Calculated properties

Formula & Symmetry & Method & Remark & Result \\
\hline
tetragonal Y$_{2}$ScRh$_{4}$Ge$_{3}$ & P$\bar{4}$m2 & r2SCAN & - & elastic constant C$_{11}$ 185 GPa; elastic constant C$_{12}$ 123 GPa; elastic constant C$_{13}$ 111 GPa; elastic constant C$_{33}$ 206 GPa; elastic constant C$_{44}$ 24.6 GPa; elastic constant C$_{66}$ 78.7 GPa \\
Pb2MgUO6 & P21/c & r2SCAN & - & elastic constant C$_{44}$ 64.0 GPa; elastic constant C$_{55}$ 50.4 GPa; elastic constant C$_{66}$ 43.5 GPa; elastic constant C$_{15}$ -11.3 GPa; elastic constant C$_{25}$ -5.5 GPa; elastic constant C$_{35}$ -21.4 GPa \\
rhombohedral Na$_{3}$LiMo$_{2}$O$_{8}$·6H$_{2}$O & R3c & r2SCAN & - & elastic constant C$_{11}$ 53.6 GPa; elastic constant C$_{12}$ 20.4 GPa; elastic constant C$_{13}$ 19.4 GPa; elastic constant C$_{33}$ 56.6 GPa; elastic constant C$_{44}$ 14.4 GPa; elastic constant C$_{14}$ -2.4 GPa \\
Ba4SeS3 & Cmmm & r2SCAN+rVV10 & - & elastic constant C$_{44}$ 17.9 GPa; elastic constant C$_{55}$ 43.4 GPa; elastic constant C$_{66}$ 17.9 GPa \\
monoclinic PtTe$_{5}$ & C2/m & r2SCAN+rVV10 & elastically unstable & elastic constant C$_{11}$ 124 GPa; elastic constant C$_{12}$ 23.0 GPa; elastic constant C$_{13}$ 32.2 GPa; elastic constant C$_{22}$ 96.3 GPa; elastic constant C$_{23}$ 37.1 GPa; elastic constant C$_{33}$ 63.2 GPa \\
hexagonal Ta$_{5}$N$_{6}$ & P6$_{3}$/mcm & r2SCAN & - & elastic constant C$_{11}$ 553 GPa; elastic constant C$_{12}$ 202 GPa; elastic constant C$_{13}$ 175 GPa; elastic constant C$_{33}$ 569 GPa; elastic constant C$_{44}$ 172 GPa \\
monoclinic Ta$_{4}$CS$_{5}$ & C2/m & r2SCAN & - & elastic constant C$_{44}$ 65.8 GPa; elastic constant C$_{55}$ 52.1 GPa; elastic constant C$_{66}$ 61.9 GPa; elastic constant C$_{15}$ 8.8 GPa; elastic constant C$_{25}$ -12.2 GPa; elastic constant C$_{35}$ -20.9 GPa \\
triclinic La$_{6}$CrGe$_{2}$S$_{14}$ & P1 & r2SCAN & - & elastic constant C$_{44}$ 33.4 GPa; elastic constant C$_{55}$ 37.3 GPa; elastic constant C$_{66}$ 36.7 GPa; elastic constant C$_{14}$ 0.0 GPa; elastic constant C$_{15}$ -0.6 GPa; elastic constant C$_{16}$ -0.8 GPa \\
monoclinic Ta$_{2}$PtSe$_{2}$S$_{4}$ & C2/m & r2SCAN+rVV10 & - & elastic constant C$_{44}$ 20.8 GPa; elastic constant C$_{55}$ 13.3 GPa; elastic constant C$_{66}$ 11.5 GPa; elastic constant C$_{15}$ 6.3 GPa; elastic constant C$_{25}$ -0.4 GPa; elastic constant C$_{35}$ 8.2 GPa \\
YFe2O4 & P-1 & r2SCAN+U & - & elastic constant C$_{45}$ -2.9 GPa; elastic constant C$_{46}$ 0.8 GPa; elastic constant C$_{56}$ -6.3 GPa \\
Li4P4O8N4H4·4H2O & P-1 & r2SCAN & - & elastic constant C$_{44}$ 17.7 GPa; elastic constant C$_{55}$ 17.6 GPa; elastic constant C$_{66}$ 30.1 GPa; elastic constant C$_{14}$ -1.7 GPa; elastic constant C$_{15}$ 6.2 GPa; elastic constant C$_{16}$ 2.5 GPa \\
MnPt2Cu6 & C2/m & r2SCAN & - & elastic constant C$_{46}$ -0.9 GPa \\
monoclinic Y$_{6}$NiTe$_{5}$ & C2/m & r2SCAN+rVV10 & - & elastic constant C$_{11}$ 98.3 GPa; elastic constant C$_{12}$ 27.9 GPa; elastic constant C$_{13}$ 34.5 GPa; elastic constant C$_{22}$ 99.8 GPa; elastic constant C$_{23}$ 34.8 GPa; elastic constant C$_{33}$ 89.6 GPa \\
monoclinic Cr$_{2}$TiSe$_{4}$ & Cm & r2SCAN & - & elastic constant C$_{11}$ 108 GPa; elastic constant C$_{12}$ 37.5 GPa; elastic constant C$_{13}$ 46.5 GPa; elastic constant C$_{22}$ 128 GPa; elastic constant C$_{23}$ 43.6 GPa; elastic constant C$_{33}$ 114 GPa \\
triclinic Ba$_{3}$Ga$_{4}$O$_{9}$ & P$\bar{1}$ & r2SCAN & - & elastic constant C$_{44}$ 28.3 GPa; elastic constant C$_{55}$ 28.0 GPa; elastic constant C$_{66}$ 21.7 GPa; elastic constant C$_{14}$ -2.5 GPa; elastic constant C$_{15}$ -7.4 GPa; elastic constant C$_{16}$ 5.1 GPa \\
CH3EuO7S & P41 & r2SCAN+rVV10 & - & elastic constant C$_{16}$ 3.5 GPa \\